Simulation summary

[ωB97M-V//ωB97X-D3(BJ)] gas-phase dissociation GaHMeCl⁺ → GaHMe + Cl⁺ (remark: not checked against measurements): dissociation energy at 0 K = 7.84 eV